First-principles data

1. the gas-phase dissociative electron attachment e⁻ + n-Si4H10 → SiH3SiH2SiH2⁻ + SiH3, parent molecule: tetrasilane: B2GP-PLYP-D3(BJ)//ωB97X-D3(BJ) (remark: not checked against measurements) thermochemical threshold energy at 0 K 1.28 eV
2. RuAl [Pm-3m, No. 221], [1-11] step on the (110) surface, one atomic layer in height, derived from (4 3 -1) without reconstruction, steps separated by terraces of width 8.5 Å: DFT-PBEsol (remark: the same calculation in r2SCAN+rVV10 missed its lab check) step formation energy per period 826 meV, step formation energy per length 160.1 meV/Å
3. In-substituted Al0.83Sc0.17N in the layered hexagonal phase, kept flat, with In at 16.7% cation-site occupancy, zero external stress, random alloy modelled by one Al32Sc8In8N48 SQS: HSE06 on r2SCAN+rVV10 geometries (remark: not checked against measurements) energy relative to the wurtzite phase 218.4 meV per formula unit
4. the gas-phase dissociative electron attachment e⁻ + Zn(OH)2 → Zn(OH) + OH⁻: CCSD(T)//ωB97X-D3(BJ) (remark: not checked against measurements) thermochemical threshold energy at 0 K 2.57 eV